formula & case & functional & remark & result \\
\hline
OH(ads) on TiN(111) with oxygen termination (1 ML, next nitrogen sites) and an H:O ratio of 1:3 in the terminating layer, H being bound to O & molecular adsorption, coverage 1.08 nm⁻² & vdW-DF2 & an idealized termination; at best metastable, as a reacted form is lower in r2SCAN+rVV10; a bond of the surface opens & shortest adsorbate–surface O–Ti distance 1.85 Å \\
Co(CO)$_{3}$(NO) on clean anatase TiO$_{2}$(101) & molecular adsorption, coverage 0.86 nm⁻² & r2SCAN+rVV10 & - & shortest adsorbate–surface O–Ti distance 2.55 Å; largest change in Co–C bond distance upon adsorption -0.019 Å \\
Si(OEt)4 adsorbed on bare C54-TiSi2(001) & molecular adsorption, coverage 0.64 nm⁻² & optB88-vdW & the thin slab distorts; the surface is metastable, as it has a lower form & shortest adsorbate–surface O–Ti distance 2.02 Å \\